YFe₂SiP in I4mm was studied in r2SCAN, where its a equals 3.871 angstrom, its c-axis length equals 9.429 angstrom, its mass density equals 6.103 g/cm^3 and its average distance from each atom to its closest neighbor equals 2.368 angstrom.
BaCa₂P₂ (barium calcium phosphide) in P3̄m1 was studied in r2SCAN, where its a equals 4.767 angstrom, its c-axis length equals 7.853 angstrom, its mass density equals 3.002 g/cm^3, its average distance from each atom to its closest neighbor equals 2.980 angstrom, its shortest Ba nearest-neighbour distance equals 3.423 angstrom and its longest Ba–neighbour distance in the first coordination sphere equals 3.423 angstrom.
the Co-Ni-Ga compound CoNi₂Ga in P4/mmm was studied in r2SCAN, where its a equals 3.606 angstrom, its c-axis length equals 3.483 angstrom, its mass density equals 9.019 g/cm^3, its average distance from each atom to its closest neighbor equals 2.507 angstrom and its average distance d_avg from Co to the 12 nearest atoms equals 2.521 angstrom.
Within HSE06, Ca₆Se₃S₂ in C2/m is found to have an a of 7.108 angstrom, a unit-cell edge length b of 12.37 angstrom, a c-axis length of 7.120 angstrom, a mass density of 3.041 g/cm^3, an average distance from each atom to its closest neighbor of 2.875 angstrom and a conventional unit cell angle β of 109.1 degrees.
Within r2SCAN, Li₂CuAs (lithium copper arsenide) in P6₃/mmc is found to have an a of 4.152 angstrom, a c-axis length of 7.926 angstrom, a mass density of 4.275 g/cm^3 and an average distance from each atom to its closest neighbor of 2.498 angstrom.
Sr2RuGa in R3m (-0.75% biaxial strain in the (0001) plane) was studied in r2SCAN, where its a equals 4.240 angstrom, its c-axis length equals 25.17 angstrom, its mass density equals 4.399 g/cm^3, its average distance from each atom to its closest neighbor equals 2.847 angstrom, its shortest Ru nearest-neighbour distance equals 2.448 angstrom and its longest Ru–neighbour distance in the first coordination sphere equals 2.448 angstrom.
high-pressure clinoenstatite (magnesium metasilicate) in C2/c was studied in HSE06, where its a equals 9.427 angstrom, its unit-cell edge length b equals 8.853 angstrom, its c-axis length equals 5.010 angstrom, its mass density equals 3.274 g/cm^3, its average distance from each atom to its closest neighbor equals 1.696 angstrom and its conventional unit cell angle β equals 103.1 degrees. Measurements on MgSiO3 (phase not stated) find a density of 3.16 g/cm³.
Within r2SCAN, Al₃As₂Sb in P3m1 is found to have an a of 4.132 angstrom, a c-axis length of 10.15 angstrom, a mass density of 3.903 g/cm^3, an average distance from each atom to its closest neighbor of 2.492 angstrom, a shortest Sb nearest-neighbour distance of 2.596 angstrom and a longest Sb–neighbour distance in the first coordination sphere of 2.662 angstrom.
Cs₃AuBr₂ (cesium gold bromide) in Immm was studied in r2SCAN, where its a equals 5.158 angstrom, its unit-cell edge length b equals 7.301 angstrom, its c-axis length equals 15.53 angstrom, its mass density equals 4.291 g/cm^3, its average distance from each atom to its closest neighbor equals 3.651 angstrom and its average distance d_avg from Cs to the 6 nearest atoms equals 3.652 angstrom.
Within r2SCAN, SnGe₃C₂ in P3m1 (at 7.5 GPa) is found to have an a of 3.525 angstrom, a c-axis length of 8.881 angstrom, a mass density of 6.265 g/cm^3, an average distance from each atom to its closest neighbor of 2.014 angstrom, a shortest Ge nearest-neighbour distance of 1.942 angstrom and a longest Ge–neighbour distance in the first coordination sphere of 2.117 angstrom.
Within r2SCAN, MgLu3O in Pm-3m is found to have an a of 4.687 angstrom, a mass density of 9.116 g/cm^3, an average distance from each atom to its closest neighbor of 2.538 angstrom, a shortest Lu nearest-neighbour distance of 2.343 angstrom and a longest Lu–neighbour distance in the first coordination sphere of 2.343 angstrom.
Y₂ScInN₄ (yttrium scandium indium nitride) in R3m was studied in r2SCAN, where its a equals 3.372 angstrom, its c-axis length equals 32.51 angstrom, its mass density equals 6.123 g/cm^3 and its average distance from each atom to its closest neighbor equals 2.352 angstrom.
Within r2SCAN, CdMgSSe in P4̄m2 is found to have an a of 4.187 angstrom, a c-axis length of 11.72 angstrom, a mass density of 4.004 g/cm^3 and an average distance from each atom to its closest neighbor of 2.525 angstrom.
Within r2SCAN, CsH₂P in Amm2 is found to have an a of 4.978 angstrom, a unit-cell edge length b of 6.107 angstrom, a c-axis length of 5.925 angstrom, a mass density of 3.059 g/cm^3, an average distance from each atom to its closest neighbor of 1.909 angstrom and an average distance d_avg from P to the 2 nearest atoms of 1.431 angstrom.
InAl₃Ga₂N₆ (indium aluminum gallium nitride) in Cm (+3% biaxial strain in the (001) plane) was studied in r2SCAN, where its a equals 5.716 angstrom, its unit-cell edge length b equals 9.888 angstrom, its c-axis length equals 5.076 angstrom, its mass density equals 4.853 g/cm^3, its average distance from each atom to its closest neighbor equals 1.940 angstrom and its shortest In nearest-neighbour distance equals 2.179 angstrom.
Zr₂CoSi₂ (zirconium cobalt silicide) in C2/m (+0.8% uniaxial strain along [010]) was studied in r2SCAN, where its a equals 9.888 angstrom, its unit-cell edge length b equals 3.901 angstrom, its c-axis length equals 9.422 angstrom, its mass density equals 6.198 g/cm^3, its average distance from each atom to its closest neighbor equals 2.467 angstrom and its shortest Co nearest-neighbour distance equals 2.262 angstrom.
the Mn-Ni-Ga compound MnNi₃Ga₂ in P3̄m1 (-1.5% biaxial strain in the (0001) plane) was studied in r2SCAN, where its a equals 4.008 angstrom, its c-axis length equals 5.077 angstrom, its mass density equals 8.711 g/cm^3, its average distance from each atom to its closest neighbor equals 2.433 angstrom, its shortest Ni nearest-neighbour distance equals 2.398 angstrom and its longest Ni–neighbour distance in the first coordination sphere equals 3.009 angstrom.
Within r2SCAN, the Sc-Ni-Au compound ScNi₄Au in F4̄3m is found to have an a of 6.755 angstrom, a mass density of 10.27 g/cm^3 and an average distance from each atom to its closest neighbor of 2.521 angstrom. In the lab, it shows a = 6.828 Å (MgSnCu4 type, X-ray powder diffraction).
Ga4B3As7 in R3m was studied in r2SCAN, where its a equals 3.745 angstrom, its c-axis length equals 65.03 angstrom, its mass density equals 5.272 g/cm^3 and its average distance from each atom to its closest neighbor equals 2.213 angstrom.
Ca2PI in R3m was studied in r2SCAN, where its a equals 4.270 angstrom, its c-axis length equals 23.04 angstrom, its mass density equals 3.259 g/cm^3 and its average distance from each atom to its closest neighbor equals 2.982 angstrom.
Within r2SCAN, Ag₂ZnPbTe₄ (silver zinc lead telluride) in I4̄2m (at 2 GPa) is found to have an a of 6.287 angstrom, a c-axis length of 12.80 angstrom, a mass density of 6.555 g/cm^3, an average distance from each atom to its closest neighbor of 2.682 angstrom, a shortest Ag nearest-neighbour distance of 2.724 angstrom and a longest Ag–neighbour distance in the first coordination sphere of 2.724 angstrom.
wurtzite beryllium monoxide (+1% uniaxial strain along [1-100]) was studied in r2SCAN, where its a equals 2.709 angstrom, its c-axis length equals 4.364 angstrom, its mass density equals 3.013 g/cm^3, its average distance from each atom to its closest neighbor equals 1.645 angstrom, its shortest Be nearest-neighbour distance equals 1.645 angstrom and its longest Be–neighbour distance in the first coordination sphere equals 1.652 angstrom. Measurements on unstrained BeO (wurtzite, P63mc) find a = 2.7, c = 4.38 Å. Measurements on unstrained BeO (α, P63mc) find a density of 3.01 g/cm³.
Within r2SCAN, Ba₂TiNbO₆ (barium titanium niobium oxide) in Fm3̄m (at 6 GPa) is found to have an a of 8.014 angstrom, a mass density of 6.600 g/cm^3, an average distance from each atom to its closest neighbor of 2.164 angstrom, a shortest Ti nearest-neighbour distance of 1.994 angstrom, a longest Ti–neighbour distance in the first coordination sphere of 1.994 angstrom and a volume strain εV of -3.065 %.
Within r2SCAN, the Mg-Zr-Ag compound MgZrAg in P6₃/mmc is found to have an a of 4.880 angstrom, a c-axis length of 5.726 angstrom, a mass density of 6.282 g/cm^3 and an average distance from each atom to its closest neighbor of 2.833 angstrom.
Within r2SCAN+D3(BJ), MoSbBi in I4/mmm is found to have an a of 3.231 angstrom, a c-axis length of 28.86 angstrom, a mass density of 9.407 g/cm^3, an average distance from each atom to its closest neighbor of 2.869 angstrom, a shortest Mo nearest-neighbour distance of 2.649 angstrom and a longest Mo–neighbour distance in the first coordination sphere of 3.231 angstrom.
InAl₃AsBi₃ in Amm2 was studied in r2SCAN, where its a equals 4.468 angstrom, its unit-cell edge length b equals 8.868 angstrom, its c-axis length equals 12.60 angstrom, its mass density equals 5.974 g/cm^3 and its average distance from each atom to its closest neighbor equals 2.635 angstrom.
Ba3Zr2PbO9 in P-3m1 (-2.25% biaxial strain in the (0001) plane) was studied in r2SCAN, where its a equals 5.845 angstrom, its c-axis length equals 7.456 angstrom, its mass density equals 7.117 g/cm^3, its average distance from each atom to its closest neighbor equals 2.247 angstrom, its shortest O nearest-neighbour distance equals 2.070 angstrom and its longest O–neighbour distance in the first coordination sphere equals 2.136 angstrom.
In₂AlN₃ (indium aluminum nitride) in P3̄m1 was studied in r2SCAN, where its a equals 3.150 angstrom, its c-axis length equals 7.807 angstrom, its mass density equals 7.390 g/cm^3, its average distance from each atom to its closest neighbor equals 2.204 angstrom, its shortest In nearest-neighbour distance equals 2.283 angstrom and its longest In–neighbour distance in the first coordination sphere equals 2.311 angstrom.
Within r2SCAN, K₂Tl₃InBr₆ (potassium thallium indium bromide) in C2 is found to have an a of 8.132 angstrom, a unit-cell edge length b of 14.17 angstrom, a c-axis length of 8.133 angstrom, a mass density of 4.834 g/cm^3, an average distance from each atom to its closest neighbor of 3.301 angstrom and a conventional unit cell angle β of 109.5 degrees.
TiMo₃Se₂Te₆ in P3m1 was studied in r2SCAN+rVV10, where its a equals 3.528 angstrom, its c-axis length equals 27.65 angstrom, its mass density equals 7.014 g/cm^3, its average distance from each atom to its closest neighbor equals 2.668 angstrom, its shortest Ti nearest-neighbour distance equals 2.529 angstrom and its longest Ti–neighbour distance in the first coordination sphere equals 2.782 angstrom.
Within r2SCAN, the Ru-Pd-Zn-Ga compound RuPdZnGa in F4̄3m is found to have an a of 6.020 angstrom, a mass density of 10.43 g/cm^3 and an average distance from each atom to its closest neighbor of 2.607 angstrom.
Within r2SCAN, the Ag-Cu-Al compound Ag₂Cu₃Al₂ in C2/m is found to have an a of 9.245 angstrom, a unit-cell edge length b of 2.965 angstrom, a c-axis length of 7.141 angstrom, a mass density of 7.823 g/cm^3, an average distance from each atom to its closest neighbor of 2.546 angstrom and a conventional unit cell angle β of 93.29 degrees.